DFT results

## orthorhombic Nb3MoCN2 (space group Immm), (010) slab, 10.9 Å thick layer
r²SCAN results
average nearest-neighbour interatomic distance: 2.118 Å
film thickness t from the outermost nuclear positions: 9.139 Å
shortest interatomic distance: 2.052 Å

## monoclinic KNO2 (space group P21/c), (010) slab, 14.3 Å thick layer
PBEsol results
surface energy per unit area: 0.21 J m⁻²

## TiGe3O8 (space group P2/m)
DD-RSH-CAM results
calculated largest Eg near the Fermi energy: 4.548 eV
calculated occupied-unoccupied gap: 4.548 eV

## monoclinic In5Ga3Te4Se4 (space group Pm), S_{Te} defect (site 4 of 4), 1/8 substitution
HSE06+D3(BJ) results
remark: doubtful
calculated largest Eg near the Fermi energy: 1.010 eV

## trigonal NbMo2Se2Te4 (space group P3m1)
HSE06 results
electronic density of states near the Fermi level (within about 0.4 eV): 0.423 states/eV per atom

## orthorhombic Ba8Cu3Au3Zn2 (space group Fmm2)
PBEsol results
electronic density of states near the Fermi level (within about 0.4 eV): 0.756 states/eV per atom
Ba4Au3Zn–Ba4Cu3Zn mixing energy (Pmm2 endmembers as reference): -4.463 meV/atom

## HfSHBr, Ta_{Hf} defect in a sheet, 1/9 substitution
PBEsol results
remark: doubtful
work function Φ: 4.71 eV

## HgCd2 (space group I4/mmm), (001) surface, 13.0 Å film
TASK results
remark: doubtful
electronic density of states near the Fermi level (within about 0.2 eV): 0.382 states/eV per atom

## trigonal GaAl3Sb4 (space group P3m1), Si_{Ga} defect, 1/4 substitution
r²SCAN results
unit cell dimension a: 4.362 Å
lattice parameter c: 14.28 Å
mean distance between the dopant and its 4 nearest neighbours: 2.656 Å
ΔV_atom/V_atom: 0.077 %

## Pb4Cd2O4BrCl3 (space group P1)
r2SCAN+rVV10 results
mean separation ⟨d⟩ between bromine and its 2 closest neighbors: 2.860 Å

## orthorhombic GaAl2B2N5 (space group Imm2), (010) slab, 7.1 Å thick layer
GW (G₀W₀@r2SCAN) results
calculated direct gap Eg,dir: 3.336 eV

## TaVO5 (space group Pnma), Cr substituting for V, 1 in 4
PBE0-1/3 results
remark: doubtful
calculated largest Eg near the Fermi energy: 3.693 eV

## orthorhombic Cd2HgTe3 (space group Imm2)
MACE-MPA-0 (machine-learned potential) results
average volume per atom: 36.9 Å³/atom

## Nb5Si3 (space group P63/mcm), Pt substituting for Si, 16.7% Pt
HSE06 results
electronic density of states near the Fermi level (within about 0.4 eV): 0.448 states/eV per atom

## Cs2Cu3HfF12 (space group R-3m), neutral Cu interstitial, 36-atom cell, from the pure elements
r²SCAN results
remark: not the ground state; doubtful
formation enthalpy: 1.62 eV

## B2 TiCo (space group Pm-3m)
MS-PBEl results
net spin moment: 0.46 Bohr magnetons per atom

## monoclinic Y2I3 (space group C2/m), neutral Vac_{I} defect (site 3 of 3), supercell of 30 atoms, under iodine-rich conditions
MACE-MPA-0+D3(BJ) (machine-learned potential) results
formation enthalpy: 3.54 eV

## double perovskite Ca2FeSbO6
r²SCAN results
remark: not the ground state
calculated largest Eg near the Fermi energy: 1.515 eV
calculated occupied-unoccupied gap: 1.515 eV

## orthorhombic IrPTe (space group Pca21)
HISS results
calculated direct gap Eg,dir: 2.464 eV
mh* (harmonic average over directions): 0.333 m₀

## wolframite-type MgWO4 (space group P2/c), Co_{Mg} defect, 1/8 substitution
HSE06 results
energy of substitution: 2.75 eV

## tetragonal CaIn2Ir4Ge4 (space group I-42m), (100) slab, 10.3 Å thick layer
vdW-DF3-opt1 results
electronic density of states near the Fermi level (within about 0.2 eV): 0.473 states/eV per atom

## tetragonal VRh2Ga (space group P4/mmm), (110) slab, 7.9 Å thick layer
PBEsol results
work function Φ: 4.74 eV

## orthorhombic Tl2HgSe2 (space group Pbam)
r²SCAN results
unit cell dimension a: 6.397 Å
b lattice parameter: 11.59 Å
density ρ: 8.104 g/cm3
average nearest-neighbour interatomic distance: 2.742 Å
mean separation ⟨d⟩ between mercury and its 2 closest neighbors: 2.468 Å

## tetragonal V5Al3 (space group I-4m2), (100) slab, 3.7 Å thick layer
r²SCAN results
work function Φ: 4.16 eV